tetragonal Mg-Ag-Zn compound MgAgZn (I4mm); PET-OMAD-S (machine-learned potential); bulk modulus B 72 GPa
monoclinic ordered In₀.₅Ga₀.₅S (Cm); PET-OMAD-S+D3(BJ) (machine-learned potential) (remark: doubtful: it relaxed to a cell whose proportions differ from the given one's by over 8%); bulk modulus B 50 GPa